{"compound": "ScSbTe3", "space_group": "No. 11", "method": "r2SCAN", "electronic permittivity by r2SCAN": 13.54}
{"compound": "Al2S3 (aluminum sulfide)", "space_group": "No. 9", "method": "r2SCAN", "electronic permittivity by r2SCAN": 4.47}
{"compound": "xenotime-type lutetium arsenate", "method": "r2SCAN", "electronic permittivity by r2SCAN": 3.43}
{"compound": "MgC20N2F28", "space_group": "No. 2", "method": "r2SCAN", "electronic permittivity by r2SCAN": 2.25}
{"compound": "BaZr(BO3)2 (barium zirconium borate)", "space_group": "No. 148", "method": "r2SCAN", "electronic permittivity by r2SCAN": 3.27}
{"compound": "AgCd2GaS4", "space_group": "Pmn21", "method": "r2SCAN", "electronic permittivity by r2SCAN": 5.71}
{"compound": "La3BiSe6", "space_group": "No. 58", "method": "r2SCAN", "electronic permittivity by r2SCAN": 9.47}
{"compound": "ErNbO4", "space_group": "C2/c", "method": "r2SCAN", "electronic permittivity by r2SCAN": 4.52}